First-principles data

* N-melilite (Y2Si3N4O3): DFT-r2SCAN (remark: doubtful: it includes the strain energy of another functional's geometry) formation energy -2.38 eV per atom
* PdZnAl4 in #166, neutral antisite zinc on the palladium sublattice, 24 atoms per supercell, pure elements as reference: WC (remark: doubtful: it includes the strain energy of another functional's geometry) formation energy 2.00 eV